GaAs (gallium arsenide) (R$\bar{3}$m, rhombohedral); MACE-MPA-0 (machine-learned potential); lowest optical phonon at the zone centre (negative if imaginary): 52.85 cm⁻¹